{"compound": "cubic dysprosium(III) oxide", "system": "Kᵢ", "method": "r²SCAN", "Bader charge of the K atom (defect charge +1) [e]": 0.73}